Simulation summary

Calculations on L12 Pd$_3$Ti with PBE (remark: doubtful) yield a density of states within about 0.2 eV of the Fermi level of 0.360 states/eV per atom.

With r2SCAN, we obtain for β-GaNi a density of states within about 0.2 eV of the Fermi level of 0.406 states/eV per atom and a mean Fermi velocity of 7.680 10⁵ m/s.

Calculations on In$_2$BSb$_3$ [Imm2] (+2.4% strain applied along the [001] axis) with PBE+D3(BJ) yield a density of states within about 0.2 eV of the Fermi level of 0.089 states/eV per atom, an energy relative to the unstrained cell of 3.035 meV/atom and a uniaxial stress, positive in tension of 1.386 GPa.

With r2SCAN, we obtain for CoPt$_2$RuSi$_4$ (cobalt platinum ruthenium silicide) [Pm] (at p = 6 GPa) a density of states within about 0.2 eV of the Fermi level of 0.184 states/eV per atom, a spin polarisation near the Fermi level of 23.94 % and a largest spin moment on one atom of 0.235 μB.